compound; space group; case; measured; functional; remark; result
ZrZn₃; P6₃/mmc; -; -; HSE06; doubtful: it includes the strain energy of another functional's geometry; E_form -0.29 eV/atom
SnPbCl4; P-1; -; -; SevenNet-l3i5 (machine-learned potential); -; incompressibility 9 GPa
NaScCu₂Cl₆; R3̄; -; -; AM05; -; highest Γ-point phonon frequency of the simulation cell 309.0 cm-1
BaSrFeTaO₆; F4̄3m; -; -; PBEsol+U+SOC; not the ground state; "max. atomic spin moment ms 4.378 μ_B; maximum absolute local orbital moment 0.015 μ_B"
Zr₅Hg; P4/mmm; -; -; PBEsol; -; E_form -0.11 eV/atom
AuVO₃; R3̄; -; -; MACE-MPA-0 (machine-learned potential); -; highest Γ-point phonon frequency of the simulation cell 701.1 cm-1
ordered Mg₀.₅Zn₀.₅S₀.₅Se₀.₅; R3m; -; -; LDA; -; calculated band gap 1.43 eV
TaVSn₂; Imm2; -; -; HSE06; -; E_form -0.06 eV/atom
InGaSb2; R3m; -; -; HSE06; -; volume per atom 32.0 Å³/atom
ordered In₀.₃₇₅Ga₀.₆₂₅N; P3m1; -; -; r2SCAN; -; "lowest zone-centre optic mode frequency (negative when imaginary) 43.18 cm-1; directionally averaged lattice thermal conductivity κL at 300 K 57.84 W/mK; κL perpendicular to c at 300 K 71.70 W/mK; lattice contribution to the c-axis thermal conductivity at 300 K 30.12 W/mK; isotopically pure lattice thermal conductivity κ_pure at 300 K, averaged over x, y and z 61.83 W/mK"
ordered In₀.₅Ga₀.₅AsO₄; P1̄; -; -; HSE06; -; E_form -1.41 eV/atom
SnGe₄C; P3m1; -; -; HSE06; -; E_form 0.58 eV/atom
CuHg₂ScTe₄; Cm; -; -; HISS; -; effective mass of electrons 0.13 m0
3R-WS₂; -; uniaxial [112̄0] strain of +3.6%, laterally clamped; unstrained WS2 (3R, R3m): smallest direct gap 2.06 eV (77 K, A exciton transition energy, exciton binding not added); HSE06+D3(BJ); -; calculated minimum direct energy gap 2.085 eV
Ti₂Co₂Ag; Immm; -; -; r2SCAN; doubtful; net spin moment 0.12 Bohr magnetons per atom
Hf₂Pd₃Ag; P4mm; +1% uniaxial deformation along [001]; -; PET-OMat-S (machine-learned potential); -; lowest zone-centre optic mode frequency (negative when imaginary) 72.71 cm-1
CdMnP; P4/nmm; -; -; r²SCAN+rVV10; doubtful: it includes the strain energy of another functional's geometry; E_form -0.23 eV/atom
TeSeO₆; R32; superlattice period 2 + 2; -; r2SCAN; -; volume per atom 10.5 Å³/atom
HfRhNiSn; F-43m; -; -; r2SCAN; -; "D(E) averaged from about 0.2 eV below to about 0.2 eV above EF 0.630 states/eV per atom; average electron speed at the Fermi level 3.649 10⁵ m/s; G_VRH 37.62 GPa; polycrystalline Young's modulus (Hill) 105.6 GPa; single-crystal elastic constant C11 201.6 GPa; single-crystal elastic constant C12 170.8 GPa"
Mg₂HgI₄; R3̄m; -; -; rVV10; without LO-TO splitting; ω_max(Γ) 278 cm-1
LiPt2Au9; P-3m1; -; -; MACE-MPA-0 (machine-learned potential); -; incompressibility 135 GPa
LT-TiPtGe; -; -; -; HSE06; -; calculated band gap 1.64 eV
LiScPtSi; F4̄3m; (001) biaxial strain, ε = -2%; -; SevenNet-l3i5 (machine-learned potential); -; "E_strained − E_unstrained -0.812 meV atom⁻¹; ⟨σ∥⟩ (tension positive) 0.548 GPa"
Ta6PtAg; Pm-3; -; -; PBEsol; -; volume per atom 17.1 Å³/atom
Ti₃Ag; P4/mmm; -; -; LDA; doubtful: it includes the strain energy of another functional's geometry; E_form -0.03 eV/atom
Heusler VFe₂Si; -; at 7.5 GPa; -; r²SCAN+rVV10; -; calculated band gap 0.00 eV
Cu₂CdSiS₂Te₂; C2; -; -; PET-OMat-S (machine-learned potential); -; volume per atom 23.7 Å³/atom
ZrS2; R-3m; -; -; rVV10; -; volume per atom 23.3 Å³/atom
YGaF₆; Fm3̄m; (001) biaxial strain, ε = -1%; -; HSE06; -; calculated minimum direct energy gap 9.111 eV
NaNbO3; P4mm; -; -; PBEsol; -; "orientationally averaged electronic relative permittivity εr,∞ 5.413; long-wavelength index of refraction (isotropic average) 2.327; extraordinary minus ordinary refractive index -0.220"
SbNO; Cc; -; -; DD-r²SCANH; -; calculated minimum direct energy gap 4.111 eV
SrMgO₂; P4/mmm; -; -; MS-B86bl; doubtful; direction-averaged hole mass mh (harmonic mean) 1.118 m0